{"compound": "amorphous In-Ga-Zn oxide (In:Ga:Zn = 2:3:1)", "system": "O atom (of those within 4 Å) whose 1s level changes most at interstitial H (charge -1)", "method": "HSE06 ΔSCF on r²SCAN geometries", "remark": "not checked against measurements; a learned potential made the glass; some sites include a lasting rearrangement of the glass; most sites probably have a lower form", "1σ of the O 1s CLS (N = 8 sites) [eV]": 0.45}
{"compound": "InGaZnO₄ in a low-density amorphous state at 5.53 g/cm³", "system": "In atom (bonded to 5 O at 2.07 to 2.22 Å), no defects, quench #3", "method": "r²SCAN", "remark": "such values missed their lab check, which had only other elements; a learned potential made the glass", "indium-115 quadrupolar coupling C_Q [MHz]": -119, "electric field gradient asymmetry parameter": 0.64}
{"compound": "clean (001) surface of GaAs in the β2(2×4) structure", "system": "reaction H2S(g) → SH* + H* (dissociative adsorption) at the two atoms of one dimer (bare As and bare As), at a top dimer, A_cell = 2.55 nm²", "method": "HSE06-D3(BJ)//r²SCAN+rVV10", "remark": "r2SCAN+rVV10 missed its lab check on barriers; the saddle may be that of another motion", "barrier height with respect to an intermediate [eV]": 1.72, "ΔE‡ measured from the infinitely separated reactants [eV]": 0.52, "reverse barrier relative to an intermediate state [eV]": 1.12}
{"compound": "monoclinic hafnium(IV) oxide", "space_group": "#14", "system": "V_Hf defect, spin state with total moment 0 μB for defect charge 0 and 1 μB for defect charge -1", "method": "DD-r²SCAN + one-dimensional multiphonon theory with HSE06 coupling", "remark": "a lower electronic state was found; the carrier changes its orbital on the way; one vibration describes it poorly; the host also self-traps holes; other routes probably dominate; such values missed their lab check badly, and real capture can be far faster", "hole trapping cross-section at 300 K, direct multiphonon mechanism, trap charge -1 before capture [cm²]": 1.1e-14}
{"compound": "a 3-atom Al cluster on Pt(111)", "system": "lowest form found, unreacted with the surface", "method": "RPBE", "remark": "the same calculation in r2SCAN+rVV10 missed its lab check", "Eb/n relative to isolated adatoms (positive = attractive) [eV]": -0.07, "adatom detachment energy (one atom, final state an isolated adatom) [eV]": -0.10, "formation energy per atom with respect to bulk metal [eV]": -1.20, "Eb/n relative to isolated gas-phase atoms (positive = bound) [eV]": 4.35}
{"compound": "Langmuir–Hinshelwood step cyclo[C(CH₂CH₃)CHCH(O)CHCHCH](a) + O(a) → cyclo[C(CHCH₃)CHCH(O)CHCHCH](a) + OH(a) over Mo(111)", "method": "harmonic transition-state theory on rev-vdW-DF2", "remark": "this method missed its lab check on barriers", "log10 of the forward rate constant in site⁻¹ s⁻¹ at 200 °C and unit coverages": 6.1, "log10 of the forward rate constant in site⁻¹ s⁻¹ at 300 °C and unit coverages": 7.3, "log10 of the forward rate constant in site⁻¹ s⁻¹ at 400 °C and unit coverages": 8.1, "log10 of the reverse reaction rate per site in s⁻¹ at unit coverages and 300 °C": 9.2}
{"compound": "abstraction reaction RhCl₃ + CH₃ → RhCl₂ + CH₃Cl in the gas phase", "method": "ωB97X-D3(BJ)", "remark": "a ground state's spin is unsure", "activation entropy at 298 K and 1 bar (from separated reactants, quartet path) [J/(mol K)]": -124.0, "zero-point contribution to the activation enthalpy (from separated reactants, quartet path) [kJ/mol]": 15.5}
{"compound": "a free-standing (011) film of 6 cation layers cut from polar orthorhombic (Pca21) ZrO2", "system": "polar axis c, with 1 × (OH⁻ added on the positive face and H⁺ added on the negative face) per 38 Å² cell", "method": "HSE06 on r²SCAN+rVV10 geometries", "remark": "this method missed its lab check; sensitive to the arrangement of H; the k-mesh can miss a band edge", "IE from the bulk valence band edge (P⁺ face) [eV]": 8.04, "ionisation energy I from bulk Ev at the surface with negative bound charge [eV]": 6.86}
{"compound": "HfZrO4", "space_group": "Pc", "system": "Si on Hf's site next to interstitial O, an ordered alloy, in its lowest form at each charge", "method": "DD-r²SCAN", "remark": "not checked against measurements", "relaxation volume at charge +2, Fermi level at the top of the valence band [Å³]": 8.2, "relaxation volume in charge state +2 with the Fermi level at the conduction band minimum [Å³]": 12.5, "sensitivity of the defect formation energy to biaxial tensile strain in the (001) plane, charge state +2, electron chemical potential at the VBM [meV/%]": -163, "strain coefficient of the formation energy for uniaxial stress along [100], tension positive, charge state q = +2, EF = VBM [meV/%]": -103}
{"compound": "adsorbed atomic aluminum on Al/Ir-terminated IrAl(110)", "system": "surface cell area 1.02 nm²", "method": "rev-vdW-DF2", "remark": "lies above a mixture of thinner and denser layers in rev-vdW-DF2", "electron work function at a surface coverage of 5.9 nm⁻² [eV]": 4.51, "mean atoms-in-molecules (Bader) net charge per adsorbate at 5.9 per square nanometre [e]": 0.91, "electron work function at a surface coverage of 7.8 nm⁻² [eV]": 4.51, "mean atoms-in-molecules (Bader) net charge per adsorbate at 7.8 per square nanometre [e]": 0.69}
{"compound": "clean W(110) surface", "system": "reaction HfCp(NMe2)3 → Hf(C5H5)(NMe2)2* + NMe2* (HfCp(NMe2)3 = (cyclopentadienyl)tris(dimethylamido)hafnium) at a full inhibitor layer of isopropanol (bound by iPrOH → C3H7O* + ½ H2; 4.0 per nm²), 1.48 nm² supercell", "method": "rev-vdW-DF2//r²SCAN+rVV10", "remark": "not checked against measurements; a product has no bond to the surface, and might desorb", "energy change of reaction from isolated reactants to adsorbed products [eV]": 1.29}
{"compound": "(111) face of germanium capped with chlorine atoms", "system": "reaction GeH4(g) + Cl* → H* + GeH3Cl(g) (exchange with a surface group; the two bonds swap partners) at a surface Ge atom, 1.25 nm² surface cell", "method": "rev-vdW-DF2//r²SCAN+rVV10", "remark": "not checked against measurements", "precursor-state adsorption energy before reaction (negative = bound) [eV]": -0.13, "energy of reaction between isolated reactants and isolated products [eV]": 0.04, "reaction energy to the adsorbed product state, referenced to the separated reactants, before desorption [eV]": -0.23, "desorption energy E_des (gaseous product) [eV]": 0.26}
{"compound": "the gas-phase dissociative electron attachment e⁻ + SiMe2(NHMe) → SiMe(NHMe) + CH3⁻", "method": "B2GP-PLYP-D3(BJ)//ωB97X-D3(BJ)", "remark": "not checked against measurements", "minimum energy thermochemically required for the reaction at 0 K [eV]": 2.03}
{"compound": "gas-phase dissociation ZnEt(SMe)⁺ → ZnEt + SMe⁺", "method": "ωB97M-V//ωB97X-D3(BJ)", "remark": "not checked against measurements", "reaction energy for dissociation at 0 K [eV]": 4.06}
{"compound": "bare alpha-Al₂O₃ (0001)", "system": "C atom (in C2H6N; bonded to 3 H and N; one of 2 alike) of reacted SiMe2(NMe2)2 (split into C4H12NSi (on Al and O) and C2H6N (on Al)), surface coverage 0.73 nm⁻²", "method": "HSE06 ΔSCF on r²SCAN+rVV10 geometries", "remark": "not checked against measurements; other products may be lower", "C 1s binding energy shift relative to C bonded to 3 H and one N in gas-phase SiMe2(NMe2)2 [eV]": -1.14}
{"compound": "BN", "space_group": "F-43m", "system": "Zn on B's site, charge -1, atom: N with 3 B at 1.50 Å and 1 Zn at 1.82 Å, 1.8 Å from the defect", "method": "HSE06 ΔSCF on r²SCAN geometries", "remark": "such values missed their lab check", "N 1s core-level shift (CLS) referenced to the ideal bulk crystal [eV]": -1.79}
{"compound": "one Kr atom on free-standing graphene with a six-atom hole (one ring) whose 6 rim atoms are replaced by N", "method": "RPBE-D3(0) on r²SCAN+rVV10 geometries", "remark": "r2SCAN+rVV10 missed its lab check on the few such cases measured", "energy of physisorption (negative if energetically favourable) [eV]": -0.150}
{"compound": "the gas-phase ion-pair formation e⁻ + SiCl3(NCO) → SiCl2(NCO)⁺ + Cl⁻ + e⁻", "method": "r²SCAN-D4//ωB97X-D3(BJ)", "remark": "not checked against measurements", "minimum energy thermochemically required for the reaction at 0 K [eV]": 8.80}
{"compound": "the reaction TaNI4* → TaI4* + N* on N-terminated ε-TaN(10-11)", "method": "RPBE//rev-vdW-DF2", "remark": "this method puts whole depositions too far uphill", "ΔE_rxn (species adsorbed separately) [eV]": 0.62}
{"compound": "a free-standing (0001) film of 6 cation layers cut from α (corundum, R-3c) Ga2O3", "system": "indexed on a 5.0 × 5.0 × 13.4 Å cell, with 1 H2O taken up on each face per 22 Å² cell", "method": "PBEsol on r²SCAN+rVV10 geometries", "remark": "the same calculation in r2SCAN+rVV10 missed its lab check", "surface formation energy (mean of both faces, relative to the crystal and free H2O at 0 K) [J/m2]": 0.3, "reaction energy per H₂O taken up by the bare film (negative if exothermic) [eV]": -1.073}
{"compound": "gas-phase dissociative electron attachment e⁻ + CH3CO → CMe⁻ + O", "system": "parent molecule: acetyl radical", "method": "CCSD(T)//ωB97X-D3(BJ)", "remark": "not checked against measurements", "minimum energy thermochemically required for the reaction at 0 K [eV]": 7.24}
{"compound": "Cu ad-cluster of 6 atoms on Cu(100)", "system": "prior to any reaction with the substrate", "method": "r²SCAN+rVV10", "remark": "this method missed its lab check; a larger cell may hold a lower, longer shape", "energy of the heaped or upright form less the flat-lying form [eV]": 0.76}
{"compound": "P6_3mc GaN with a substitutional Zn_Ga concentration of 6.1×10²⁰ cm⁻³ (1.39% of Ga sites)", "system": "without spin-orbit coupling, periodic arrangement of neutral dopant atoms, undoped bulk r2SCAN cell dimensions", "method": "LAK on r²SCAN geometries", "remark": "the same calculation in HSE06 missed its lab check", "theoretical band-gap change ΔEg for jellium hole doping of the pure host to the same carrier concentration [eV]": 0.014, "shift of the absorption edge to higher energy in the dopant-free host with the same number of holes in jellium [eV]": 0.184, "hole optical effective mass (undoped host, same hole concentration, jellium background) [m_e]": 1.49, "unscreened plasma energy of the pristine host with as many holes and a uniform compensating background charge [eV]": 0.750}
{"compound": "amorphous In-Ga-Zn oxide (In:Ga:Zn = 1:3:6)", "system": "O atom (bonded to 1 Ga and 3 Zn; 2.47 Å from the defect) at an O vacancy holding one H (charge -1; as H on metal; the missing O was bonded to 1 Ga and 3 Zn; nearest metals Zn at 1.4 Å, Zn at 1.4 Å, Zn at 1.6 Å, Zn at 3.4 Å and Zn at 3.4 Å)", "method": "HSE06 on r²SCAN geometries", "remark": "such values missed their lab check; a learned potential made the glass; metals trap two of the electrons, and in HSE06 such forms are almost never as stable as charge +1; the sign means little, as η is near 1", "NQCC C_Q for ¹⁷O [MHz]": 4.01}
{"compound": "4H-carborundum", "system": "B_C defect, 4H polytype, charge 0, spin 1/2, on the quasi-cubic site of C, about C1 symmetry, nucleus: Si with 4 C at 1.88 to 1.90 Å, 4.77 Å from the atom with the most spin, mean of 2 alike", "method": "HSE", "remark": "rough, as it's sensitive to the k-mesh; the isotropic part lacks core polarization", "²⁹Si isotropic hyperfine coupling constant [MHz]": 7.93, "²⁹Si anisotropic hyperfine parameter b (with A∥ = a + 2b) [MHz]": -3.41}
{"compound": "loss of one H atom from adsorbed CNH to the surface, forming CN* and H*, on Al-terminated Al₃Ti(110)", "method": "harmonic transition-state theory on r²SCAN+rVV10//rev-vdW-DF2", "remark": "the same calculation in rev-vdW-DF2 missed its lab check on barriers", "200 °C forward rate constant, log10(k/s⁻¹)": 1.9, "300 °C forward rate constant, log10(k/s⁻¹)": 4.0, "400 °C forward rate constant, log10(k/s⁻¹)": 5.4, "log10 of the reverse reaction rate per site in s⁻¹ at unit coverages and 300 °C": 2.8}
{"compound": "CH₂C(O)CHCCHC on Ir(111)", "method": "rev-vdW-DF2", "remark": "this method missed its lab check", "energy of formation from CH₄(g), H₂O(g) and H₂(g) [eV]": 5.93}
{"compound": "SiCl(CH₃)₃ on Co(0001)", "method": "detailed balance with unit sticking on rev-vdW-DF2", "remark": "this method missed its lab check on binding energies", "desorption rate constant at 200 °C, log10(k/s⁻¹)": 10.6, "desorption rate constant at 300 °C, log10(k/s⁻¹)": 11.5, "desorption rate constant at 400 °C, log10(k/s⁻¹)": 12.0}
{"compound": "polar orthorhombic (Pca21) ZrO₂ with La on 12.5% of the cation sites and compensating vacancies on 3.12% of the O sites, with the dopants filling adjacent cation planes in turn, normal to the polar phase's b axis", "system": "fully relaxed Zr₂₈La₄O₆₂ supercell", "method": "LDA", "remark": "not checked against measurements", "polycrystalline bulk modulus in the Hill approximation [GPa]": 198, "shear modulus G (VRH) [GPa]": 78}
{"compound": "an antiparallel bilayer of boron phosphide on WS2 in AbA Cb stacking", "system": "sites lettered from the bottom, anions in capitals, strained to a common lattice", "method": "optB86b-vdW", "remark": "not checked against measurements", "ΔV (top vacuum − bottom vacuum) [mV]": 227.3, "wavenumber of the rigid-layer shear mode [1/cm]": 29.3, "interlayer breathing mode frequency in the rigid-layer approximation [1/cm]": 56.9}
{"compound": "the reaction Ti(CH3CH(CH3)O)3* → Ti(CH3CH(CH3)O)2* + CH3CH(CH3)O* on Si-terminated C54-TiSi2(111)", "method": "harmonic transition-state theory on RPBE//rev-vdW-DF2", "remark": "no saddle was found on the path", "200 °C forward rate constant, log10(k/s⁻¹)": -1.7, "300 °C forward rate constant, log10(k/s⁻¹)": 0.7, "400 °C forward rate constant, log10(k/s⁻¹)": 2.5, "log10 of the reverse reaction rate per site in s⁻¹ at unit coverages and 300 °C": 7.0}
{"compound": "Bi_i in a-SiCN:H ([H] = 39 at.%)", "system": "charge state +2, EF at midgap, averaged over the lowest-energy site of each cell", "method": "DD-PBE0 on r²SCAN geometries", "remark": "not checked against measurements; the glass is a bond-switching model; the glass settled further in some cells", "solution energy relative to an isolated Bi atom [eV]": 2.02}